Simulation summary

* C₅PbSi₄ (space group R3m): PBEsol shear modulus (Hill average) 132.5 GPa, Young's modulus (Hill average) 321.1 GPa, elastic constant C11 385.3 GPa, elastic constant C12 93.61 GPa, elastic constant C13 65.43 GPa, elastic constant C33 456.0 GPa
* Mo3Rh2Co (space group P-6m2): MACE-MPA-0 (machine-learned potential) shear modulus (Hill average) 92.87 GPa, Young's modulus (Hill average) 248.9 GPa, elastic constant C11 406.2 GPa, elastic constant C12 234.2 GPa, elastic constant C13 160.0 GPa, elastic constant C33 416.1 GPa
* Ga4Al2AsSb5 (space group P3m1): SevenNet-0 (machine-learned potential) shear modulus (Hill average) 17.84 GPa, Young's modulus (Hill average) 47.29 GPa, elastic constant C11 70.60 GPa, elastic constant C12 33.38 GPa, elastic constant C13 31.14 GPa, elastic constant C33 73.53 GPa
* AgCuInSe₄Tl (space group I4̄): PET-OMat-S (machine-learned potential) shear modulus (Hill average) 16.38 GPa, Young's modulus (Hill average) 43.89 GPa, highest zone-centre vibration of the computed cell 195.1 cm⁻¹, energy of mixing from AgCuIn2Se4 and AgCuTl2Se4 in the I-42m structure -0.110 meV/atom, Poisson's ratio (Hill average) 0.340, longitudinal speed of sound in a polycrystal 3.341 km/s
* Fe2NiGa (space group F-43m): PET-OMat-S (machine-learned potential) shear modulus (Hill average) 74.26 GPa, Young's modulus (Hill average) 193.8 GPa, elastic constant C11 208.3 GPa, elastic constant C12 143.8 GPa, elastic constant C44 128.3 GPa, Poisson's ratio (Hill average) 0.305
* Ti3HfCN3 (space group I4mm): MACE-MPA-0 (machine-learned potential) shear modulus (Hill average) 186.2 GPa, Young's modulus (Hill average) 456.7 GPa, elastic constant C11 567.5 GPa, elastic constant C12 139.1 GPa, elastic constant C13 138.4 GPa, elastic constant C33 538.1 GPa
* calcium platinum selenide (Ca₂PtSe) (space group P4/mmm): PET-MAD-S 1.6+D3(BJ) (machine-learned potential) shear modulus (Hill average) 27.71 GPa, Young's modulus (Hill average) 70.29 GPa, elastic constant C11 90.60 GPa, elastic constant C12 51.88 GPa, elastic constant C13 14.61 GPa, elastic constant C33 112.1 GPa
* ScCN2F (space group Cmcm): PET-OMAD-S (machine-learned potential) shear modulus (Hill average) 50.52 GPa, Young's modulus (Hill average) 126.1 GPa, Poisson's ratio (Hill average) 0.248, longitudinal speed of sound in a polycrystal 6.700 km/s, transverse speed of sound in a polycrystal 3.880 km/s, elastic Debye temperature 589.5 K
* ordered AlP₀.₆Sb₀.₄ (space group I4̄m2): PET-OMat-S (machine-learned potential) shear modulus (Hill average) 35.96 GPa, Young's modulus (Hill average) 91.22 GPa, elastic constant C11 119.7 GPa, elastic constant C12 28.40 GPa, elastic constant C13 49.32 GPa, elastic constant C33 97.42 GPa
* TaTiVSi6 (space group Fmm2): PET-OMAD-S (machine-learned potential) shear modulus (Hill average) 75.76 GPa, Young's modulus (Hill average) 196.0 GPa, Poisson's ratio (Hill average) 0.293, longitudinal speed of sound in a polycrystal 6.542 km/s, transverse speed of sound in a polycrystal 3.538 km/s, elastic Debye temperature 491.7 K
* ordered HgSe₀.₂Te₀.₈ (space group I4̄): Stillinger-Weber (force field) shear modulus (Hill average) 15.11 GPa, Young's modulus (Hill average) 40.68 GPa, elastic constant C11 61.58 GPa, elastic constant C12 33.86 GPa, elastic constant C13 36.45 GPa, elastic constant C33 59.05 GPa
* ordered CsAgCdTe₁.₅Se₀.₅ (space group C2): PET-OMAD-S (machine-learned potential) shear modulus (Hill average) 10.61 GPa, Young's modulus (Hill average) 27.61 GPa, Poisson's ratio (Hill average) 0.301, longitudinal speed of sound in a polycrystal 2.449 km/s, transverse speed of sound in a polycrystal 1.306 km/s, elastic Debye temperature 138.0 K
* AsTeY₂ (space group R3̄m): PET-MAD-S 1.6 (machine-learned potential) shear modulus (Hill average) 37.26 GPa, Young's modulus (Hill average) 92.55 GPa, elastic constant C11 108.7 GPa, elastic constant C12 29.45 GPa, elastic constant C13 41.26 GPa, elastic constant C33 96.49 GPa
* WNb2C2Si (space group P63/mmc): PET-OMat-S (machine-learned potential) shear modulus (Hill average) 110.0 GPa, Young's modulus (Hill average) 284.3 GPa, elastic constant C11 352.9 GPa, elastic constant C12 144.2 GPa, elastic constant C13 187.0 GPa, elastic constant C33 311.6 GPa
* GeNNaO (space group Pmmn): PBEsol shear modulus (Hill average) 90.11 GPa, Young's modulus (Hill average) 216.6 GPa, Poisson's ratio (Hill average) 0.202, longitudinal speed of sound in a polycrystal 6.902 km/s, transverse speed of sound in a polycrystal 4.218 km/s
* ordered In₂Sn₀.₅Ge₀.₅S (space group I4̄): PBEsol shear modulus (Hill average) 18.11 GPa, Young's modulus (Hill average) 48.02 GPa, highest zone-centre vibration of the computed cell 233.0 cm⁻¹, energy of mixing from In2SnS and In2GeS in the I-42d structure 6.079 meV/atom, Poisson's ratio (Hill average) 0.326, longitudinal speed of sound in a polycrystal 3.700 km/s